Ni adatom on free-standing single-layer hexagonal BN with a four-atom vacancy (one N plus its three nearest neighbours) whose 6 rim atoms are singly H-terminated by r2SCAN+rVV10 (remark: this method missed its lab check) → E_TS (through-sheet penetration, free atom = 0) -0.22 eV, transition-state energy for passing through the sheet, relative to an adatom on the pristine sheet 0.43 eV
one S atom on free-standing graphene with a trivacancy by RPBE-D3(0) on r2SCAN+rVV10 geometries (remark: r2SCAN+rVV10 missed the one such barrier measured; bonds of the sheet break open; the top is a crossing of two spin states, not a saddle; partly strain, at r2SCAN+rVV10's lattice constant) → relative energy ΔE at the permeation TS (vs. free atom) -4.75 eV, energy relative to an adatom on the pristine sheet, at the transition state for passing through -4.14 eV